Computed values

Task: estimate the PET-OMat-S (machine-learned potential) result for the (001) surface of FeB-type YPt in Pnma (11.0 Å film).
Answer: surface energy σ 1.23 J m-2

Task: estimate the PET-OMAD-S (machine-learned potential) result for a (10-10)-oriented surface of AlN (aluminum nitride) (13.5 Å thick film).
Answer: surface energy σ 2.25 J m-2

Task: estimate the GGA-PBEsol result for the Zn3Cd2S3Se2(11-20) surface in R3m (3.9 Å thick film) (remark: doubtful: it includes the strain energy of another functional's geometry).
Answer: surface energy σ 0.30 J m-2

Task: estimate the PET-OMAD-S (machine-learned potential) result for the PtRu3(111) surface in Pm-3m (8.8 Å thick film).
Answer: surface energy σ 2.32 J m-2

Task: estimate the MACE-MPA-0+D3(BJ) (machine-learned potential) result for a (001)-oriented surface of KCl (potassium chloride) (12.5 Å thick film).
Answer: surface energy σ 0.24 J m-2
Experiment gives the (001) surface of KCl (Fm-3m) a surface energy of 0.11 J/m² ((001) face, extrapolated to 0 K, cleavage or contact angle).

Task: estimate the PET-MAD-S 1.6 (machine-learned potential) result for the BiLuLi2S4(010) surface in C2/m (9.6 Å thick film).
Answer: surface energy σ 0.81 J m-2

Q: What does WC give for the rock-salt magnesium selenide(110) surface (7.8 Å thick film) (remark: doubtful: it includes the strain energy of another functional's geometry)?
A: The surface energy σ is 0.75 J m-2.

Task: estimate the SCC-DFTB (tight binding) result for the (111) surface of Ag in Fm-3m (12.0 Å film).
Answer: surface energy σ 1.08 J m-2
When Ag (Fm-3m) is measured, the mean surface energy is 1.14 J/m² (crystal-vapour).

Task: estimate the GGA-PBE result for a (110)-oriented surface of sinoite (disilicon dinitride oxide) (4.7 Å thick film).
Answer: surface energy σ 1.76 J m-2

Q: What does GGA-PBE give for a (101)-oriented surface of Bi2O2Te (bismuth oxytelluride) in I4/mmm (3.8 Å thick film)?
A: The surface energy σ is 0.32 J m-2.

Q: What does GGA-PBE give for the (100) surface of BaNiS2 in P4/nmm (4.3 Å film)?
A: The surface energy σ is 0.58 J m-2.

Q: What does PET-OMat-S+D3(BJ) (machine-learned potential) give for the AlSc2N3(001) surface in Immm (13.9 Å thick film)?
A: The surface energy σ is 3.13 J m-2.

Task: estimate the MACE-MPA-0 (machine-learned potential) result for the NiFeSe2(11-20) surface in P-3m1 (5.4 Å thick film).
Answer: surface energy σ 0.43 J m-2

Task: estimate the GGA-PBEsol result for a (001)-oriented surface of AgP2 (silver diphosphide) in P2_1/c (3.6 Å thick film).
Answer: surface energy σ 0.81 J m-2

Q: What does GGA-PBEsol give for the LaCeMg2(110) surface in Fm-3m (5.4 Å thick film)?
A: The surface energy σ is 0.82 J m-2.

Q: What does GGA-PBEsol give for the hexagonal Laves phase FeBe2(10-10) surface (7.2 Å thick film)?
A: The surface energy σ is 3.22 J m-2.

Q: What does r2SCAN+D3(BJ)-ATM give for the PtKCsCl3Br3(11-20) surface in R3m (11.2 Å thick film) (remark: doubtful: it includes the strain energy of another functional's geometry)?
A: The surface energy σ is 0.16 J m-2.

Q: What does LDA give for the Pb3S2Se(010) surface in Immm (9.0 Å thick film) (remark: doubtful: it includes the strain energy of another functional's geometry)?
A: The surface energy σ is 0.37 J m-2.

Q: What does revPBE give for the hcp copper(0001) surface (4.1 Å thick film)?
A: The surface energy σ is 1.13 J m-2.
When Cu (Fm-3m) is measured, the mean surface energy is 1.65 J/m² (solid-vapor).

Q: What does PET-MAD-S 1.6 (machine-learned potential) give for the hexagonal sodium bismuthide(0001) surface in P6_3/mmc (8.4 Å thick film)?
A: The surface energy σ is 0.37 J m-2.

Task: estimate the PET-OMat-S (machine-learned potential) result for the MnW(010) surface in Cmmm (8.6 Å thick film).
Answer: surface energy σ 2.80 J m-2

Task: estimate the r2SCAN+D3(BJ) result for the LiAu3(111) surface in Pm-3m (6.9 Å thick film) (remark: doubtful: it includes the strain energy of another functional's geometry).
Answer: surface energy σ 1.20 J m-2

Q: What does GGA-PBEsol give for the alpha-rhodium(III) oxide(0001) surface (4.7 Å thick film) (remark: doubtful: it includes the strain energy of another functional's geometry)?
A: The surface energy σ is 1.34 J m-2.

Q: What does PET-OMAD-S (machine-learned potential) give for the Föppl-structure lithium peroxide(11-20) surface (6.3 Å thick film)?
A: The surface energy σ is 0.95 J m-2.